Simulation summary

At the PBEsol+DMFT level, Mo_Fe in Nb₂Fe₃Si (niobium iron silicide) (P6₃/mmc) (on 1 of 18 sublattice sites) shows a largest lasting magnetic moment of any d shell in the paramagnetic regime of 0.944 Bohr magnetons and a largest instantaneous d-shell moment m_inst of 1.957 Bohr magnetons.
At the mBEEF level, Sr_La (site 1 of 2) in CaLa₅S₈ (calcium lanthanum sulfide) (I-4) (on 1 of 10 sublattice sites) shows a DOS within ~0.4 eV of EF of 0.553 states/eV per atom.
At the rVV10 level, Br_Se (6-fold site) in Bi₈Se₃ (bismuth selenide) (C2/m) (on 1 of 9 sublattice sites) shows a cell length a of 7.740 Å, a b lattice parameter of 4.522 Å, a unit-cell parameter c of 21.58 Å, an average distance from the impurity site to the 6 nearest atoms of 3.291 Å and a volumetric strain based on volume per atom of 1.237 %.
According to PET-OMat-S (machine-learned potential), Y₂SbTe (R-3m) has an E_form of -1.30 eV per atom.